First-principles data

With r²SCAN, we obtain for C₇Cr₈P in C2, no. 5 an average distance between P and its 9 nearest neighbours of 2.222 angstrom and an average distance between C and its 9 nearest neighbours of 2.167 angstrom.